DFT results

With r²SCAN+rVV10, we obtain for a surface Si atom (bonded to 4 C; 1.5 Å below the surface's top heavy atom; one of 8 alike) of bare 4H-SiC(11-20) a shortest Si–C bond length of 1.84 Å and a Si-C bond length (max) of 1.91 Å. Calculations on a Si atom (in C3H9Si; bonded to 3 C, and to N of the surface) of the adsorbed product of the step N-H* + SiMe3(NMe2) → N-SiMe3* + HNMe2 on AlN(10-10) with one NH2 on each surface Al atom and one H on each surface N atom (adsorbed at a surface density of 1.08 × 10¹⁴ per cm²) with r²SCAN+rVV10 (remark: the product may have lower forms) yield a shortest Si–C bond length of 1.87 Å, a Si-C bond length (max) of 1.89 Å, a Si–N bond length to the surface of 1.73 Å and a height h above the top non-H atom of the adsorbate-free slab of 1.6 Å.